DFT results

NbP [I4₁md, tetragonal], free-standing (112) slab, 0.66 nm thick,, 6-atomic-layer slab with inequivalent surfaces, ordered H overlayer adsorbed on the Nb-terminated top at a coverage of 3.4 atoms nm⁻², current in the [11-1] direction at 300 K / r²SCAN (remark: not checked against measurements; very sensitive to the Fermi level; for the clean film: magnetic here, unlike the bulk, perhaps spuriously; for the clean film: functionals differ widely on its moments) / ballistic conductance relative to the clean film along the same crystal direction 1.37